Simulation summary

TbGaAs (space group P-6m2); GGA-PBEsol; calculated bandgap energy 0.0 eV